First-principles data

Task: estimate the RPBE on r2SCAN geometries result for Ti<sub>V</sub> in hexagonal vanadium aluminium carbide [P6<sub>3</sub>/mmc, no. 194] (remark: not checked against measurements).
Answer: solution energy (against bulk Ti and bulk V) -0.34 eV

Q: What does DD-r2SCAN give for a F<sub>O</sub>-Y<sub>Zr</sub> pair in zircon (ZrSiO<sub>4</sub>) (lowest-energy configuration for each charge state) (remark: the supercell may bias an open shell's anisotropy; not checked against measurements)?
A: The slope of the formation energy with tensile biaxial strain in the (001) plane (charge +1, Fermi level at the valence band top) is -195 meV/%, the slope of the formation energy with tensile strain under uniaxial stress along [100] (charge +1, Fermi level at the valence band top, minimum over orientations) is -102 meV/% and the slope of the formation energy with tensile strain under uniaxial stress along [100] (charge +1, Fermi level at the valence band top, maximum over orientations) is -84 meV/%.

Q: What does r2SCAN ΔSCF on r2SCAN+rVV10 geometries give for a W atom (in F5W; bonded to 5 F, and to O of the surface) of reacted WF6 (split into F5OW (with O from the slab, with no bond to the surface) and F (on Mg)) on hydroxylated MgO(111), with 13.1 bridging OH per nm² (coverage 1.09 per nm²) (remark: not checked against measurements; other products may be lower; less sure, as electrons probably drifted into a level that the hole pulls down; less sure for a transition metal in a compound)?
A: The core-level W 4f7/2 binding-energy shift (relative to W bonded to 6 F in gaseous WF6) is -5.97 eV and the final-state (screening) part of the W 4f7/2 shift (relative to W bonded to 6 F in gaseous WF6) is -1.11 eV.

Q: What does HSE06 ΔSCF on r2SCAN geometries give for a Ge<sub>Al</sub>-La<sub>Al</sub> pair in α-aluminium oxide (charge +1, atom: Ge with 6 O at 1.88 to 1.93 Å, part of the defect) (remark: such values missed their lab check)?
A: The core-level Ge 2p binding-energy shift (relative to Ge on Al's site at charge +1) is -0.30 eV.

Task: estimate the RPBE//rev-vdW-DF2 result for the reaction CoCp2(g) → Co(s) + 5/3 C6H6(g) (remark: this method missed its lab check, putting depositions too far uphill).
Answer: electronic reaction energy -1.89 eV, reaction free energy with each gas at 1 bar (200 °C) -2.16 eV, reaction free energy with each gas at 1 bar (300 °C) -2.22 eV and reaction free energy with each gas at 1 bar (400 °C) -2.28 eV

Task: estimate the harmonic transition-state theory on RPBE//rev-vdW-DF2 result for the reaction NiCp(NO)* → Ni(cyclo[CCHCHCHCH])(NO)* + H* on Ni-terminated δ-Ni2Si(100) (axes b < a < c) precovered with 15.3 Si per nm² (slab cell with a surface area of 1.05 nm²) (remark: a lower path, on which other bonds change too, may exist).
Answer: log10 of the forward rate constant in s⁻¹ (200 °C) -12.4, log10 of the forward rate constant in s⁻¹ (300 °C) -8.0, log10 of the forward rate constant in s⁻¹ (400 °C) -4.9 and log10 of the reaction probability per collision from the gas (300 °C) -17.4

Task: estimate the harmonic transition-state theory on optB88-vdW//rev-vdW-DF2 result for the reaction AlH3(N(CH3)3)* → AlH3* + N(CH3)3* on Rh(111) precovered with 1.9 acac per nm² (1.57 nm² cell, acac: acetylacetonate) (remark: the same calculation in rev-vdW-DF2 missed its lab check on clean surfaces' barriers; it may split as it lands; the barrier may be too high, as the path starts above the reactants' lowest state; only an estimate, as no saddle converged; may be too fast, as any rise to the separated fragments isn't counted).
Answer: log10 of the forward rate constant in s⁻¹ (200 °C) -10.4, log10 of the forward rate constant in s⁻¹ (300 °C) -6.3 and log10 of the forward rate constant in s⁻¹ (400 °C) -3.4

Q: What does r2SCAN+rVV10 give for the reaction Y-O + HBr → Y-Br + H-O of one molecule with one Y-O bond in amorphous-phase Y<sub>2</sub>O<sub>3</sub> (at one 2.2 Å bond picked for a low transition state, with the attacked Y bonded to 6 O, and the leaving O to 4 Y at angles of 92°, 113° and 136° to the bond, in the product) (remark: a learned potential made the glass; other bonds change too; the molecule falls apart with no barrier)?
A: The Bader charge of the attacked Y is 2.15 e, the Bader charge of the leaving O is -1.39 e, the Bader charge of the molecule's Br is -0.75 e and the Bader charge of the transferred H is 0.58 e.

Q: What does DFT-PBEsol give for the band of the antisymmetric C-H stretch of CH2 bonded to C and Ir (one mode per cell) at the reacting site before the step Et* + H* → C2H6 (earlier: C2H6 dissociates at a bond to H) on Ir(111) with no preadsorbed species (1.0 nm² per periodic cell)?
A: The mean length of the stretching bonds is 1.103 Å.

Task: estimate the DFT-HSE06 result for Sc<sub>Si</sub> in 4H-carborundum [P6<sub>3</sub>mc, no. 186] (4H polytype, charge 0, spin 1/2, on the quasi-cubic site of Si, about Cs symmetry, nucleus: Sc with 4 C at 2.10 to 2.16 Å, part of the defect, 2.16 Å from the atom with the most spin).
Answer: net spin on the atom (in its Voronoi cell) 0.101 electrons, net s spin on the atom (in its PAW sphere) 0.002 electrons, net p spin on the atom (in its PAW sphere) 0.031 electrons and net d spin on the atom (in its PAW sphere) 0.102 electrons

Task: estimate the detailed balance with unit sticking on rev-vdW-DF2 result for CH<sub>3</sub>CH<sub>2</sub>CH<sub>2</sub>CH<sub>3</sub> on Co/Si-terminated CoSi<sub>2</sub>(110) (remark: this method missed its lab check on binding energies).
Answer: log10 of the desorption rate constant in s⁻¹ (200 °C) 11.3, log10 of the desorption rate constant in s⁻¹ (300 °C) 12.0 and log10 of the desorption rate constant in s⁻¹ (400 °C) 12.4

Task: estimate the r2SCAN with HSE06 band edges result for interstitial Ru in rhombohedral BaTiO3 [R3m] (in the growth that favours it most, with chemical potentials relative to the elements of 0 eV for Ru) (remark: a lower state may be missing; an unsure finite-size correction; not checked against measurements).
Answer: formation energy with Fermi level at valence band top (charge +5) -3.16 eV

Q: What does HSE06 ΔSCF on r2SCAN geometries give for a Ga atom (neighbours O at 1.82, 1.89 and 1.93 Å; H at 1.56 Å; nearest metal Ga at 2.88 Å; 1.56 Å from the defect) at an O vacancy with one H 3.0 Å away (charge +1; as H on metal; the missing O was bonded to 2 In and 2 Ga; the metals nearest to the vacant site are In at 2.2 Å, Ga at 2.4 Å, Ga at 2.4 Å, In at 2.8 Å and Ga at 3.4 Å) in amorphous In-Ga mixed oxide with a molar In-to-Ga ratio of 1:1 (remark: not checked against measurements; a learned potential made the glass; without the cell's charged background, about 0.2 eV higher per unit of positive charge)?
A: The core-level Ga 2p binding-energy shift (relative to its element's mean in the defect-free film) is -0.15 eV.

Q: What does DFT-r2SCAN give for a Si vacancy near the interface of HfO<sub>2</sub>/SiO<sub>2</sub> on Si<sub>0.75</sub>Ge<sub>0.25</sub>(001) pseudomorphically strained to Si (4.5 Å into the Si0.75Ge0.25 from interface 4, the lower (001) face of Si0.75Ge0.25 against SiO2, at a site bonded to 1 Ge + 3 Si, Fermi level at the VBM of Si0.75Ge0.25, against Si) (remark: one site in one model; includes a wider rearrangement of the stack; not checked against measurements)?
A: The formation energy (charge 0) is 3.16 eV.

Q: What does optB86b-vdW on r2SCAN geometries give for Rh<sub>N</sub> in hexagonal vanadium mononitride [P-6m2, no. 187] (remark: not checked against measurements; may not be converged with the cell's size)?
A: The solution energy (against bulk Rh and N2) is 9.27 eV.

Task: estimate the rev-vdW-DF2 with HSE06 band edges result for interstitial H in α-NbO2 [I41/a] (with the pure elements as reservoirs) (remark: a lower state may be missing; not checked against measurements).
Answer: formation energy with Fermi level in mid gap 0.52 eV and most stable charge with Fermi level in mid gap 1 e